DFT results

| Compound | Symmetry | Case | Functional | Surface energy γ [J/m^2] |
|---|---|---|---|---|
| LaRu2Ge2 | I4/mmm | (103) surface, ending in Ru over Ge | DFT-r2SCAN | 1.45 |
| Ba2Cu2Cd2S5 | C2/m | (10-1) surface, ending in Cd over S | DFT-r2SCAN | 0.39 |
| MgTe2O5 | Pbcn | (010) surface, ending in MgO3 over 2 Te | DFT-r2SCAN | 0.67 |
| NiBaGe(101) | Pnma | Ba termination above BaGe | DFT-r2SCAN | 0.66 |